Cd2SeTe (space group Cm), Al_Cd (site 3 of 4), 1 of 16 replaced / r2SCAN / ΔE_sub 0.78 eV